{"compound": "HfZrN2O", "space_group": "I4mm, no. 107", "method": "hybrid DFT (HSE06)", "ΔH_mix relative to Zr2N2O (I4/mmm) and Hf2N2O (I4/mmm) [meV atom⁻¹]": 1.352}